- Ge2 Pt1 Sr1 Zn1 in I-4m2, #119: r2SCAN meta-GGA interband ε2 at 0.5 eV 35, interband ε2 at 0.75 eV 26, interband ε2 at 1 eV 19, interband ε2 at 1.25 eV 12, interband ε2 at 1.5 eV 7.7, interband ε2 at 2 eV 12